Within HSE06, PbGe2SSe2 [P3m1] (remark: doubtful: it includes the strain energy of another functional's geometry) is found to have an enthalpy of formation of -0.26 eV per atom. CdZn4S3Se2 [I-4m2] was studied in PET-MAD-S 1.6 (machine-learned potential), where its enthalpy of formation equals -0.92 eV per atom. AgSbTe2 [Amm2] was studied in PBEsol, where its enthalpy of formation equals -0.01 eV per atom. In experiments on AgSbTe2 (Fm-3m), the formation enthalpy is -44.5 kJ/mol (298 K, EMF). Zn2Si2P3Bi [C2] was studied in r²SCAN+D3(BJ)+SOC (remark: doubtful: it includes the strain energy of another functional's geometry), where its enthalpy of formation equals -0.16 eV per atom. Within PBEsol, Cu2ZnGeSe3Te [Cm] is found to have an enthalpy of formation of -0.28 eV per atom. Within LDA, Heusler ZrRu2Sn is found to have an enthalpy of formation of -0.59 eV per atom. C10H6Cl2CuI4N2 [P-1] was studied in r²SCAN+D3(BJ)-ATM (remark: doubtful: it includes the strain energy of another functional's geometry), where its enthalpy of formation equals -0.08 eV per atom. Hf3NiO (hafnium nickel oxide) [Cmcm] was studied in BEEF-vdW, where its enthalpy of formation equals -1.28 eV per atom. Ta2W3 intermetallic [R-3m] was studied in PET-OMAD-S (machine-learned potential), where its enthalpy of formation equals -0.07 eV per atom. Zr3CN2 [P63/mmc] was studied in r2SCAN, where its enthalpy of formation equals -1.59 eV per atom. Within PBEsol, Co2Nb3Ge4 (cobalt niobium germanide) [C2/m] is found to have an enthalpy of formation of -0.30 eV per atom. PAt3 [R-3] was studied in PET-MAD-S 1.6+D3(BJ) (machine-learned potential) (remark: doubtful: it relaxed to a cell whose proportions differ from the given one's by over 8%), where its enthalpy of formation equals -0.19 eV per atom. W3InO9 [P6mm] was studied in PBEsol, where its enthalpy of formation equals -2.08 eV per atom. Within LAK, Cd5HgS3Te3 [Cm] (remark: doubtful: it includes the strain energy of another functional's geometry) is found to have an enthalpy of formation of -0.61 eV per atom. InNbF5 (indium niobium fluoride) [Imma] was studied in PET-MAD-S 1.6 (machine-learned potential), where its enthalpy of formation equals -2.79 eV per atom. Within PET-MAD-S 1.6 (machine-learned potential), InGa2AlAs4 (indium gallium aluminum arsenide) [P-42m] is found to have an enthalpy of formation of -0.45 eV per atom. Mg2Cd3S5 (magnesium cadmium sulfide) [I-4m2] was studied in PBEsol, where its enthalpy of formation equals -0.94 eV per atom. Within BEEF-vdW, TaV3Ir2Co4 intermetallic [Pmc2_1] (remark: doubtful: it includes the strain energy of another functional's geometry) is found to have an enthalpy of formation of -0.24 eV per atom. Within HSE06, Hf3Zr2MnGaSb2 [Amm2] (spins ferromagnetic) is found to have an enthalpy of formation of -0.53 eV per atom. Hf3PdCoAgAl3 [P-6] was studied in BEEF-vdW, where its enthalpy of formation equals -0.45 eV per atom. Within HSE06, AuPbBi [F-43m] (remark: doubtful: it includes the strain energy of another functional's geometry) is found to have an enthalpy of formation of -0.05 eV per atom. Ru2SiGe [P-3m1] was studied in optPBE-vdW, where its enthalpy of formation equals -0.32 eV per atom. Within MACE-MPA-0 (machine-learned potential), CdPb4Se5 [I4/mmm] is found to have an enthalpy of formation of -0.54 eV per atom. YMn3Al9 [C2/m] was studied in SevenNet-0 (machine-learned potential), where its enthalpy of formation equals -0.36 eV per atom. Within HSE06, Zr2Rh2GaAl intermetallic [P-6m2] is found to have an enthalpy of formation of -0.93 eV per atom. ZnCd4Se2Te3 [Cm] was studied in mBEEF (remark: doubtful: it includes the strain energy of another functional's geometry), where its enthalpy of formation equals -0.58 eV per atom. Pt2AuTe6 (platinum gold telluride) [P-31m] was studied in PET-OMat-S (machine-learned potential), where its enthalpy of formation equals -0.31 eV per atom. ZrRhP (zirconium rhodium phosphide) [Pnma] was studied in r²SCAN+SOC (remark: doubtful: it includes the strain energy of another functional's geometry), where its enthalpy of formation equals -1.40 eV per atom. Within PBEsol, NbNi2Al intermetallic [P4/mmm] is found to have an enthalpy of formation of -0.45 eV per atom. Within MACE-MPA-0 (machine-learned potential), WNi3 intermetallic [P4/mmm] is found to have an enthalpy of formation of 0.04 eV per atom. Sr2Zn4GeSi3 [P-4m2] was studied in PBEsol+D3 (remark: doubtful: it includes the strain energy of another functional's geometry), where its enthalpy of formation equals -0.34 eV per atom. LaInGeN2O2 [P3m1] was studied in r2SCAN, where its enthalpy of formation equals -1.14 eV per atom.